formula; symmetry; method; remark; energy of mixing from Li3TlTe3 and Na3TlTe3 in the Pm-3m structure [meV/atom]
tetragonal NaLi2TlTe3 (sodium lithium thallium telluride); P4/mmm; PBE; doubtful: the cell and its end members may not have kept one structure; 4.200